DFT results

Bi(0001) deposited on BaF2(111), lattice match 2 / r2SCAN+rVV10 / shortest nearest-neighbour distance across the interface: 3.05 Å / dipole-induced potential shift at the interface: 0.277 eV
CaF2(110) deposited on Y2MoO6(100) / r2SCAN+rVV10 / work of separation: 0.868 J/m² / shortest nearest-neighbour distance across the interface: 2.22 Å / dipole-induced potential shift at the interface: -1.95 eV
Ta(100) deposited on Hf3Te2(001) / r2SCAN+rVV10 / work of separation: 1.46 J/m² / shortest nearest-neighbour distance across the interface: 2.74 Å / contact potential difference Φ(Ta) − Φ(Hf3Te2): -0.116 eV
Ga2AsP(112) [zincblende (110)] deposited on Sr2PdO3(001) / r2SCAN+rVV10 with HSE06 band edges / valence band offset of Ga2AsP with respect to Sr2PdO3: 0.446 eV / conduction band offset of Ga2AsP with respect to Sr2PdO3: 0.176 eV
Sc3Ga4 intermetallic [#71], (110) facet / PBEsol / specific surface energy: 1.3 J/m²
GaN–a-Al0.5Ge0.5O1.5N0.17 interface / r2SCAN with hybrid band edges (remark: a learned potential made the glass; this method failed a lab check: barrier for electrons) / conduction band offset (barrier for electrons): 1.78 eV
film of TaRu(111) on OsP2(101) / r2SCAN+rVV10 with HSE06 band edges (remark: this method failed a lab check: a barrier's change between two metals on one substrate) / n-SBH: 0.331 eV / p-SBH: 1.05 eV
Pm-3m LuMg(110) on Pnma Sr3GeO(100) / r2SCAN+rVV10 (remark: this method failed a lab check: work of separation) / work of separation: 0.933 J/m²